Calculated properties

Compound & Space group & System & Theory & Remark & Result \\
\hline
CuO$_{4}$Y$_{2}$ & I4/mmm & - & DFT (PBEsol) & - & volume 12.1 Å³ per atom \\
CsInVCl$_{6}$ & P312, no. 149 & (11$\bar{2}$0)-oriented surface, d$_{slab}$ = 6.5 Å & DFT (PBEsol) & not the ground state & magnetic moment 0.33 μB per atom \\